Calculated properties

Crystal & Method & C-H distance in the transition state (breaking bond) [Å] & H-O distance in the transition state (forming bond) [Å] & Magnitude of the transition state's imaginary frequency (rigid slab) [cm-1] & Net Bader charge on the adsorbate in the transition state [e] & Zero-point correction to the forward barrier [eV] \\
\hline
CH₂CHCHCH₂ + O → CH₂CHCHCH + OH reaction with all species adsorbed on Ru(101̄1) & rev-vdW-DF2 & 1.37 & 1.36 & 1539 & -1.16 & -0.12 \\